Task: estimate the ωB97M-V//r2SCAN+rVV10 result for the ligand transfer Cl* + Hacac → acac* + HCl, which hands acac to a top Zn atom (originally bonded to 4 Cl) on (100) face of ZnCl2 in the δ phase (1.82 nm² surface cell) (remark: not checked against measurements; the product has a lower form).
Answer: energy of the separated products relative to the separated reactants 0.74 eV and desorption energy of the product molecule 0.35 eV

Q: What does r2SCAN meta-GGA give for Ti substituting for Si at the coincidence interface of tetragonal MoSi2(110) with Ta-terminated WC-type TaN(0001) (most open Si site substituted (one solute per 0.71 nm²), 4:9 commensurate cells, misorientation 0.1°, TaN strains 2.8% and 2.5%) (remark: not checked against measurements; an idealized interface, with no sites tried inside the TaN)?
A: The segregation energy relative to a substitutional site in bulk MoSi2 (negative = favorable segregation) is -0.97 eV.

Task: estimate the HSE06 ΔSCF on r2SCAN+rVV10 geometries result for a Cl atom (in Cl2HO3Si; bonded to Si; one of 2 alike) of the adsorbed product of the step O-SiHCl2* + O3 → O-SiCl2(OOOH)* (earlier: SiHCl3 binds at O-H and loses Cl as HCl) on SiO2(101) (α-cristobalite, single SiOH: 4.9 nm⁻²) (adsorbed at an areal density of 0.61/nm²) (remark: not checked against measurements; the product may have lower forms).
Answer: EB(Cl 2p3/2) − EB(Cl 2p3/2, Cl bonded to Si in SiHCl3 gas) -0.49 eV

Q: What does G0W0@ωB97X-D3(BJ)//ωB97X-D3(BJ) give for gaseous Hf(MeCp)Me(OMe) (name: methoxo(methyl)(methylcyclopentadienyl)hafnium) (remark: not checked against measurements)?
A: The electron binding energy of occupied level 13, numbered downward from the highest with degenerate levels taken together is 15.3 eV, the electron binding energy of occupied level 14, numbered downward from the highest with degenerate levels taken together is 16.8 eV, the electron binding energy of occupied level 15, numbered downward from the highest with degenerate levels taken together is 17.7 eV, the electron binding energy of occupied level 16, numbered downward from the highest with degenerate levels taken together is 18.1 eV, the electron binding energy of occupied level 17, numbered downward from the highest with degenerate levels taken together is 20.7 eV and the electron binding energy of occupied level 18, numbered downward from the highest with degenerate levels taken together is 21.5 eV.

Task: estimate the rev-vdW-DF2 result for the band of the in-plane vibration of H bonded to three Ru (mixed with the bend of NH bonded to three Ru; 2 modes per cell) at the reacting site after the step NH2* → NH* + H* (earlier: NH2 is adsorbed alone) on clean Ru(0001) (cell area 1.0 nm²) (remark: such values missed their lab check in r2SCAN+rVV10; the product may have lower forms).
Answer: intensity-weighted centroid of the harmonic frequencies 712 cm^-1

Task: estimate the r2SCAN meta-GGA result for an O vacancy near the interface of SiO2 on GaN(1-100) (0.7 Å into the amorphous SiO2 from interface 1, total charge 0, reaction: the O vacancy + H2 → 2 H on its cations) (remark: one path at one site in one model; an end point may not be fully relaxed; more than one step, with one saddle converged; not checked against measurements).
Answer: activation energy of the forward reaction 1.68 eV

Q: What does rev-vdW-DF2 give for an ordered monolayer of the amine C12H27N (R-NH2 → RNH2*, R = dodecyl) on bare Pd(111) (4.36 molecules per nm², 2 per cell) (remark: this kind of calculation missed its lab check; r2SCAN+rVV10's magnetism here may be an artefact; such tilts were far too large)?
A: The mean chain tilt from the substrate normal is 40.5 degrees.

Task: estimate the r2SCAN+rVV10 on rev-vdW-DF2 geometries result for an ordered monolayer of the phosphonic acid C6H6F9O3P (R-PO(OH)2 → RPO3H* + H*, R = 1H,1H,2H,2H-perfluorohexyl, H* on a surface anion) on clean GaN(10-10) (remark: not checked against measurements; a small difference, which magnifies errors; at one density or more, protons moved, so the layer isn't quite the equation's product).
Answer: ΔE_rxn per additional molecule for a coverage change from 2.03 to 2.43 nm⁻² (exothermic if negative) -5.3 eV and ΔE_rxn per additional molecule for a coverage change from 2.43 to 3.04 nm⁻² (exothermic if negative) -6.5 eV